- bare Ru(0001) versus amorphous SiO2 with 4.1 OH per nm², initial uptake of bis(cyclopentadienyl)ruthenium after the inhibitor 3-hexyne (100 Pa; a layer with a one-molecule gap in each cell wherever it stays), precursor at 10 Pa: transition-state theory on optB88-vdW//r2SCAN+rVV10 (no better than guessing on published processes) (remark: r2SCAN+rVV10 missed its lab check on sticking probabilities; first steps on ideal surfaces, not a film's selectivity; one patch of a glass that a learned potential made; the slab has a lower form; this approach missed its lab check on selectivity; uptake on Ru(0001) is rough) log10 of the ratio of the uptake rate on Ru(0001) to that on SiO$_2$ at 150 °C 1.8, log10 of the ratio of the uptake rate on Ru(0001) to that on SiO$_2$ at 250 °C 0.6, log10 of the ratio of the uptake rate on Ru(0001) to that on SiO$_2$ at 350 °C -0.3